Crystal; Case; Functional; Remark; ⁶⁷Zn C_Q [MHz]; Asymmetry ηQ of the quadrupole coupling tensor
amorphous InGaZnO4 (cooled at 3 K/ps); "Zn atom (bonded to 4 O; 3.66 Å from the defect) at interstitial H (charge +1; as a hydroxyl; nearest metals Ga at 2.3 Å, Zn at 2.4 Å, Zn at 2.5 Å, Ga at 2.6 Å and Zn at 3.2 Å)"; DFT (r2SCAN); "such values missed their lab check; a learned potential made the glass"; -16.8; 0.35